According to GGA-PBEsol, substitutional cadmium on the palladium site (site 2 of 3) in PtPd5 (P-6m2) (on 1 of 45 sublattice sites) has a substitution energy E_sub of -1.13 eV.
At the r²SCAN level, substitutional sodium on the magnesium site in Ba2MgAl2As4 (P-1) (on 1 of 4 sublattice sites) shows a substitution energy E_sub of 0.67 eV.
According to r²SCAN+rVV10, substitutional phosphorus on the copper site (site 2 of 2) in kesterite Cu2ZnGeTe4 (on 1 of 8 sublattice sites) (remark: doubtful: it includes the strain energy of another functional's geometry) has a substitution energy E_sub of 2.81 eV.
According to GGA-PBEsol, substitutional germanium on the silicon site in BaRh4Si4 (I4/m) (on 1 of 12 sublattice sites) has a substitution energy E_sub of 0.64 eV.
At the r²SCAN+SOC level, substitutional iodine on the sulfur site in Zr2PS2 (R-3m) (on 1 of 14 sublattice sites) (remark: doubtful: it includes the strain energy of another functional's geometry) shows a substitution energy E_sub of 0.58 eV.
At the optB88-vdW level, substitutional calcium on the strontium site (site 1 of 2) in LiSr3Ru2O9 (P-3) (on 1 of 9 sublattice sites) (remark: doubtful: it includes the strain energy of another functional's geometry) shows a substitution energy E_sub of 0.49 eV.
According to r²SCAN+SOC, substitutional palladium on the silver site in SrAgSi (I-4m2) (on 1 of 10 sublattice sites) (remark: doubtful: it includes the strain energy of another functional's geometry) has a substitution energy E_sub of -0.94 eV.
According to r²SCAN, substitutional gallium on the boron site (site 1 of 3) in NbW2MoB4 (Amm2) (on 1 of 12 sublattice sites) (remark: doubtful: two programs disagree under PBEsol) has a substitution energy E_sub of 3.03 eV.
At the GGA-PBEsol level, substitutional chromium on the vanadium site in TaNb2VN4 (P-6m2) (on 1 of 4 sublattice sites) shows a substitution energy E_sub of 1.55 eV.
At the r²SCAN+D3(BJ)-ATM level, substitutional boron on the carbon site (site 3 of 3) in Si6C5Ge (C222) (on 1 of 20 sublattice sites) (remark: doubtful: it includes the strain energy of another functional's geometry) shows a substitution energy E_sub of 0.86 eV.
At the HSE level, Ti substituting for Zr in MgZrAu6 (C2/m) (1 in 4) shows a substitution energy E_sub of 0.86 eV.
At the HSE level, substitutional antimony on the tellurium site (site 1 of 2) in Zn8S3Se3Te2 (P3m1) (on 1 of 6 sublattice sites) (remark: doubtful: it includes the strain energy of another functional's geometry) shows a substitution energy E_sub of 1.63 eV.
According to r²SCAN+SOC, substitutional vanadium on the silicon site in gamma-pentaniobium trisilicide (on 1 of 12 sublattice sites) (remark: doubtful: it includes the strain energy of another functional's geometry) has a substitution energy E_sub of 2.36 eV.
According to GGA-PBEsol, Si substituting for In (site 2 of 2) in In2GaP3 (R3) (1 in 16) (remark: doubtful) has a substitution energy E_sub of 0.65 eV.
At the HSE level, substitutional lithium on the magnesium site in BaMgAl3 (I-4m2) (on 1 of 9 sublattice sites) (remark: doubtful: it includes the strain energy of another functional's geometry) shows a substitution energy E_sub of 0.19 eV.
According to r²SCAN, Ag substituting for Au (next to 4 Al and 9 Au) in Au7Al5 (C2/m) (1 in 21) has a substitution energy E_sub of 0.15 eV.
At the HSE level, Zr substituting for Ti (next to 6 N) in Ti5Al2CN2 (R-3m) (1 in 20) (remark: doubtful: it includes the strain energy of another functional's geometry) shows a substitution energy E_sub of 0.44 eV.
At the SCAN+rVV10 level, substitutional manganese on the nickel site in MgNi2P2 (I4/mmm) (on 1 of 10 sublattice sites) (remark: doubtful: it includes the strain energy of another functional's geometry) shows a substitution energy E_sub of 0.42 eV.
At the HSE level, substitutional tin on the indium site in Mg2RuIn (P6_3/mmc) (on 1 of 8 sublattice sites) shows a substitution energy E_sub of -0.42 eV.
According to HSE, substitutional lead on the tellurium site (site 4 of 5) in In7Te10 (R32) (on 1 of 20 sublattice sites) (remark: doubtful: it includes the strain energy of another functional's geometry) has a substitution energy E_sub of 1.61 eV.
At the r²SCAN+rVV10 level, S substituting for Se in BeSe (P-3m1) (1 in 18) (remark: doubtful: it includes the strain energy of another functional's geometry) shows a substitution energy E_sub of -0.58 eV.
At the HSE level, Hg substituting for Zn (site 2 of 2) in Cd2Zn3S5 (C2) (1 in 9) (remark: doubtful: it includes the strain energy of another functional's geometry) shows a substitution energy E_sub of 1.49 eV.
According to DFT-LDA, substitutional germanium on the phosphorus site in lithium zinc phosphate (LiZnPO4) (I-4) (on 1 of 5 sublattice sites) (remark: doubtful: it includes the strain energy of another functional's geometry) has a substitution energy E_sub of 5.51 eV.
According to MS1, substitutional platinum on the cobalt site (next to 7 Si and 1 V) in VCo2Si3 (R3m) (on 1 of 8 sublattice sites) (remark: doubtful: it includes the strain energy of another functional's geometry) has a substitution energy E_sub of -0.77 eV.